Within HSE06@PBE, Ge$_5$HfN$_8$ (F$\bar{4}$3m, No. 216) is found to have a calculated band gap of 2.5 eV.